Q: What does r2SCAN+U give for Ni2O3 (space group C2/m) (temperature: 300) (remark: without scattering by spins)?
A: The largest principal value of the r2SCAN+U BTE lattice thermal conductivity tensor at 300 K is 43.64 W/(m K), the r2SCAN+U BTE mean phonon thermal conductivity at 300 K neglecting phonon-isotope scattering is 25.82 W/(m K), the κ_ph,a (300 K, r2SCAN+U BTE) is 15.51 W/(m K), the lattice thermal conductivity along the b axis at 300 K (BTE, r2SCAN+U) is 43.64 W/(m K) and the r²SCAN+U Boltzmann transport lattice thermal conductivity κ_lat along [001] at 300 K is 11.62 W/(m K).

Task: estimate the r2SCAN meta-GGA result for CoAlO2 (space group R-3m).
Answer: mass density 4.98 g/cm³, signed distance to the hull of all other phases (positive above) 193 meV/atom, energy of cohesion 5.69 eV/atom and total density of states (TDOS) at E_F 0.16 per eV per atom

Task: estimate the r2SCAN meta-GGA result for ordered Hf0.25Zr0.75N (space group Pm-3m).
Answer: shear modulus 161 GPa and tensile modulus 403 GPa

Q: What does HSE06 hybrid DFT give for K2NiTe2 (space group Immm)?
A: The calculated smallest direct band-gap energy E_g,dir is 2.24 eV and the calculated E_g^SOC is 1.16 eV.

Q: What does r2SCAN meta-GGA give for ZrNiGe (space group Pnma)?
A: The mass density is 7.93 g/cm³, the signed distance to the hull of all other phases (positive above) is 33 meV/atom, the energy of cohesion is 5.56 eV/atom and the total density of states (TDOS) at E_F is 0.17 per eV per atom.

Task: estimate the r2SCAN, with a whole hole result for dicopper sulfate (Cu2SO4) (space group Fddd) (element: O, hole: whole).
Answer: O K-edge E_0 (first inflection, FCH) 534.1 eV, O K-edge first-peak energy with a full core hole 536.9 eV, O K-edge XANES first-peak cross section (full core hole) 1.898 Mb and O K-edge XANES main peak position with a full core hole 536.9 eV

Task: estimate the r2SCAN+D4 result for the (01-18) surface of Zr (space group R-3m).
Answer: vacuum work function 3.67 eV
Experimentally, Zr (P63/mmc) has a work function of 4.05 eV (thermionic).

Task: estimate the r2SCAN+rVV10 result for the (121) surface of CdAl2Te4 (space group Pmm2).
Answer: specific surface energy 0.43 J m-2

Task: estimate the r2SCAN+rVV10 result for LiBeP (space group F-43m).
Answer: mass density 2.03 g/cm³, signed distance to the hull of all other phases (positive above) 79 meV/atom and energy of cohesion 3.60 eV/atom
When LiBeP (anti-PbFCl type, P4/nmm) is measured, the density is 1.98 g/cm³.

Task: estimate the HSE06 hybrid DFT result for tungstia (WO3) (space group P63) (temperature: 300).
Answer: phonon thermal conductivity in the direction of highest conductivity at 300 K from HSE06 Boltzmann transport calculations 10.21 W/(m K), orientation-averaged phonon thermal conductivity at 300 K excluding phonon-isotope scattering (BTE with the HSE06 hybrid functional) 8.09 W/(m K), 4ph share of the total scattering rate of heat-carrying phonons at 300 K (HSE06 phonon BTE) 5.5 %, thermal-conductivity-weighted median phonon mean free path at 300 K from HSE06 BTE calculations 15.7 nm, κ_lat (a axis, 300 K, HSE06 BTE) 6.94 W/(m K) and lattice thermal conductivity along the b axis at 300 K from the Boltzmann transport equation with HSE06 6.94 W/(m K)

Q: What does r2SCAN meta-GGA give for SnGe7B24 (space group Cm)?
A: The electronic dielectric permittivity ε_el (r2SCAN meta-GGA) is 10.80.

Task: estimate the r2SCAN+rVV10 result for Ba7Bi8O24 (space group R32).
Answer: mass density 7.85 g/cm³, signed distance to the hull of all other phases (positive above) 9 meV/atom, energy of cohesion 4.62 eV/atom and total density of states (TDOS) at E_F 0.12 per eV per atom

Q: What does r2SCAN meta-GGA give for MgBe2Cl6 (space group Pbcn) (temperature: 300)?
A: The LTC in the direction of easiest heat flow at 300 K from the phonon Boltzmann equation at the r2SCAN level is 1.17 W/(m K), the isotope-pure κ_ph at T = 300 K, averaged over directions (BTE, r2SCAN) is 0.92 W/(m K), the τ_4ph⁻¹/τ_tot⁻¹ for heat-carrying modes (r2SCAN-BTE, T = 300 K) is 19.3 %, the Λ at κ_cum/κ_L = 0.5 (r2SCAN phonon BTE, 300 K) is 2.8 nm, the κ_lat along the a axis at 300 K from the phonon Boltzmann equation in r2SCAN is 0.73 W/(m K) and the BTE-calculated b-direction phonon thermal conductivity κ_ph at 300 K in r2SCAN is 0.83 W/(m K).

Q: What does HSE06 hybrid DFT give for Lu2ScAlO6 (space group P21/c)?
A: The calculated smallest direct band-gap energy E_g,dir is 6.63 eV.

Task: estimate the r2SCANh result for Sr2Bi2ZnTi3O12 (space group Cm).
Answer: mass density 6.19 g/cm³ and signed distance to the hull of all other phases (positive above) 36 meV/atom

Task: estimate the HSE06 hybrid DFT result for molybdenum sulfoselenide (MoSeS) (space group P-6m2).
Answer: calculated smallest direct band-gap energy E_g,dir 1.08 eV